DFT results

When Co<sub>2</sub>SiGe (Pmc2<sub>1</sub>) is calculated with LDA, the D(E) averaged from about 0.2 eV below to about 0.2 eV above E<sub>F</sub> is 0.704 states/eV per atom. We ran GGA-PBEsol on Sr2TaSnO6 (P4/mmm) (at 5 GPa) and found that its D(E) averaged from about 0.2 eV below to about 0.2 eV above E<sub>F</sub> is 0.391 states/eV per atom. We ran WC on LiNiOS (R3m) and found that its D(E) averaged from about 0.2 eV below to about 0.2 eV above E<sub>F</sub> is 0.588 states/eV per atom and its mean carrier speed at the Fermi energy is 2.727 10⁵ m/s. We ran r²SCAN on Pb2NbSnO6 (P4mm) and found that its D(E) averaged from about 0.2 eV below to about 0.2 eV above E<sub>F</sub> is 0.161 states/eV per atom. We ran r²SCAN on ZrAl (P4/mmm) (+0.8% axial strain in the [001] direction) and found that its D(E) averaged from about 0.2 eV below to about 0.2 eV above E<sub>F</sub> is 0.676 states/eV per atom, its mean carrier speed at the Fermi energy is 5.284 10⁵ m/s, its energy difference ΔE with respect to the unstrained lattice is 0.471 meV per atom and its σ<sub>uniaxial</sub> (tensile > 0) is 0.758 GPa. When BaYAgCuO<sub>5</sub> (P4mm) (+1% equibiaxial strain in (001), other strain components zero) is calculated with SCAN (remark: doubtful), the D(E) averaged from about 0.2 eV below to about 0.2 eV above E<sub>F</sub> is 0.286 states/eV per atom. We ran r²SCAN on a 2D form of niobium dioxide (uniaxial strain of +1.6% parallel to the shortest primitive vector, no Poisson relaxation) (remark: doubtful: the cells may differ in a second way, such as a distortion that only some of them made, so their differences needn't come from the stated change) and found that its D(E) averaged from about 0.2 eV below to about 0.2 eV above E<sub>F</sub> is 0.612 states/eV per atom, its energy difference ΔE with respect to the unstrained lattice is 1.752 meV per atom and its uniaxial stress (tension positive) is 2.861 N/m. When ScTaB<sub>2</sub> (Pmn2<sub>1</sub>) (under biaxial strain of +0.75% in the (010) plane) is calculated with GGA-PBEsol, the D(E) averaged from about 0.2 eV below to about 0.2 eV above E<sub>F</sub> is 0.518 states/eV per atom, the energy difference ΔE with respect to the unstrained lattice is 1.880 meV per atom and the half-trace of the in-plane stress tensor (compression negative) is 3.458 GPa. We ran GGA-PBEsol on ZnTiO3 (Pm-3m) (remark: doubtful) and found that its D(E) averaged from about 0.2 eV below to about 0.2 eV above E<sub>F</sub> is 0.101 states/eV per atom. When Ti<sub>2</sub>CuAl (P4/mmm) is calculated with LDA, the D(E) averaged from about 0.2 eV below to about 0.2 eV above E<sub>F</sub> is 1.006 states/eV per atom. When Ru4Cu3Al3 (C2/m) is calculated with LDA, the D(E) averaged from about 0.2 eV below to about 0.2 eV above E<sub>F</sub> is 0.797 states/eV per atom. We ran rev-vdW-DF2 on PdRuCo<sub>8</sub> (P2/m) (under biaxial strain of -2% in the (010) plane) and found that its D(E) averaged from about 0.2 eV below to about 0.2 eV above E<sub>F</sub> is 1.342 states/eV per atom, its spin polarisation in the vicinity of the Fermi level is -31.14 % and its highest spin magnetic moment among all atomic sites is 1.641 μ_B. We ran GGA-PBEsol on Ti<sub>2</sub>Al<sub>3</sub> (R-3m) (lattice fixed to that of Co<sub>2</sub>Al<sub>3</sub>) and found that its D(E) averaged from about 0.2 eV below to about 0.2 eV above E<sub>F</sub> is 0.916 states/eV per atom, its isotropically averaged Drude plasma energy is 4.996 eV, its Drude plasma frequency for light polarized in the basal plane is 5.543 eV, its free-carrier plasma energy in the c direction is 3.664 eV, its direction-averaged ρλ is 7.762 10⁻¹⁶ Ω m² and its basal-plane resistivity scaling figure of merit (ρ<sub>0λ</sub>) is 6.638 10⁻¹⁶ Ω m². When AlGa<sub>3</sub>N<sub>2</sub>Sb<sub>2</sub> (Cm) (at 4.5 GPa) is calculated with GGA-PBE, the D(E) averaged from about 0.2 eV below to about 0.2 eV above E<sub>F</sub> is 0.210 states/eV per atom. When B20 manganese monosilicide (P2<sub>1</sub>3) (under biaxial strain of -1% in the (001) plane) is calculated with GGA-PBEsol, the D(E) averaged from about 0.2 eV below to about 0.2 eV above E<sub>F</sub> is 0.666 states/eV per atom, the spin polarisation in the vicinity of the Fermi level is -44.55 % and the highest spin magnetic moment among all atomic sites is 1.000 μ_B. In the lab, unstrained MnSi (cubic B20, P213) shows an ordered moment of 0.4 μB (for Mn, helimagnetic ordered state). We ran r²SCAN on LiMgAuSn (F-43m) and found that its D(E) averaged from about 0.2 eV below to about 0.2 eV above E<sub>F</sub> is 0.141 states/eV per atom. When Mn<sub>2</sub>FeZnC (P4/mmm) (+1.6% axial strain in the [001] direction) is calculated with GGA-PBE, the D(E) averaged from about 0.2 eV below to about 0.2 eV above E<sub>F</sub> is 0.757 states/eV per atom, the spin polarisation in the vicinity of the Fermi level is -68.23 %, the highest spin magnetic moment among all atomic sites is 2.351 μ_B, the energy difference ΔE with respect to the unstrained lattice is 2.496 meV per atom and the σ<sub>uniaxial</sub> (tensile > 0) is 4.291 GPa. When ReSnS<sub>2</sub>Se<sub>2</sub> (P3m1) (at 1.5 GPa) is calculated with WC, the D(E) averaged from about 0.2 eV below to about 0.2 eV above E<sub>F</sub> is 0.482 states/eV per atom. When a 2D form of TiSnSe<sub>4</sub> (biaxially strained in plane by +0.75%) is calculated with GGA-PBEsol, the D(E) averaged from about 0.2 eV below to about 0.2 eV above E<sub>F</sub> is 0.207 states/eV per atom, the energy difference ΔE with respect to the unstrained lattice is 0.953 meV per atom and the mean in-plane stress (σ<sub>xx</sub> + σ<sub>yy</sub>)/2 (negative in compression) is 0.553 N/m. When WMoSi4 (C2/m) (+0.75% biaxial strain in the (001) plane) is calculated with LDA, the D(E) averaged from about 0.2 eV below to about 0.2 eV above E<sub>F</sub> is 0.098 states/eV per atom. We ran LDA on Cu3Au-type HfRh<sub>3</sub> (at 15 GPa) and found that its D(E) averaged from about 0.2 eV below to about 0.2 eV above E<sub>F</sub> is 0.789 states/eV per atom and its mean carrier speed at the Fermi energy is 4.732 10⁵ m/s. When Sr2Pd2In (C2/c) (+3% biaxial strain in the (100) plane) is calculated with LDA, the D(E) averaged from about 0.2 eV below to about 0.2 eV above E<sub>F</sub> is 0.465 states/eV per atom. When a 2D form of HfTiSe<sub>2</sub>Te<sub>2</sub> (lattice fixed to that of HfZrSe<sub>2</sub>Te<sub>2</sub>) is calculated with GGA-PBEsol (remark: doubtful), the D(E) averaged from about 0.2 eV below to about 0.2 eV above E<sub>F</sub> is 0.244 states/eV per atom. We ran LDA on hafnium disulfide (P-3m1) (lattice fixed to that of PtS<sub>2</sub>) and found that its D(E) averaged from about 0.2 eV below to about 0.2 eV above E<sub>F</sub> is 0.106 states/eV per atom.